[r2SCAN] La2Rh5Ga2Sn in P4/mbm: electrons per atom (filled shells, Ga 4s) = 1.1, band centre from the Fermi level (filled shells, Ga 4s) = -7.31 eV, electrons per atom (filled shells, Ga 4p) = 2.0, band centre from the Fermi level (filled shells, Ga 4p) = -3.33 eV, electrons per atom (filled shells, Sn 5s) = 1.3, band centre from the Fermi level (filled shells, Sn 5s) = -7.95 eV
[r2SCAN+rVV10] SrYCuTe3 in Pnma: mean electron effective mass = 0.54 m_e
[r2SCAN] Hf3TaFe4 in P4/mmm: net magnetic moment = 0.00 μB/atom
[r2SCAN] VRh2Si in Cmcm, #63: log moment slope with log volume = 1.35, hydrostatic bulk modulus = 222 GPa
[r2SCAN+U] CoCuYBaO5 in P4/nmm, #129: nearest neighbours (Co–O) = 1.79 Å, nearest neighbours (Cu–O) = 1.96 Å, nearest neighbours (Y–O) = 2.40 Å, nearest neighbours (Ba–O) = 2.74 Å
[r2SCAN+rVV10] NaSH·H2O in C2/m: energy above hull = 9 meV/atom, cohesive energy = 3.28 eV/atom, density = 1.42 g/cm³
[r2SCAN] Pd3BaAsP in Cmcm, #63: mean Bader charge (Ba) = 1.38 e, mean Bader charge (Pd) = -0.32 e, mean Bader charge (As) = -0.32 e, mean Bader charge (P) = -0.10 e
[r2SCAN] Eu2O6S in C2/c, #15: states at the Fermi level per eV per atom of its element (Eu 5d) = 0.011, states at the Fermi level per eV per atom of its element (Eu 4f) = 0.39, states at the Fermi level per eV per atom of its element (S 3p) = 0.001, states at the Fermi level per eV per atom of its element (O 2p) = 0.024
[r2SCAN+U] Ce2SiO4Se in Pbcm, #57: bulk modulus = 106 GPa
[HSE06] Mg2Sn2As3P in C2: calculated band gap = 1.49 eV
[r2SCAN] AuRhTa6 in Pm-3, #200: plasma frequency = 3.18 eV, rms Fermi velocity = 3.01 ×10⁵ m/s, resistivity times mean free path = 17.1 ×10⁻¹⁶ Ω m²
[r2SCAN+U] U2YO6 in Imm2, #44: hole mass (along b) = 6.1 m_e, hole mass (along c) = 48 m_e
[r2SCAN] ordered ZnSe0.8S0.2 in R3m, #160: electron mass (in the ab plane) = 0.15 m_e, electron mass (along c) = 0.15 m_e
[r2SCAN] Mo2PrSbO9 in C2/c, #15: mean Bader basin volume (Pr) = 16.8 Å³, mean Bader basin volume (Mo) = 11.1 Å³, mean Bader basin volume (Sb) = 23.1 Å³, mean Bader basin volume (O) = 17.0 Å³
[r2SCAN+rVV10] Rb3Tl2US6 in C2/m: formation energy = -1.14 eV/atom
[r2SCAN] SnCuYSe3 in Cmcm, #63, 119Sn nuclear gamma resonance (NGR) spectrum: isomer shift against CaSnO3 or SnO2 (Sn) = 3.96 mm/s, quadrupole splitting (Sn) = 0.33 mm/s, field gradient Vzz (Sn) = -3.92 ×10²¹ V/m², field gradient's asymmetry (Sn) = 0.24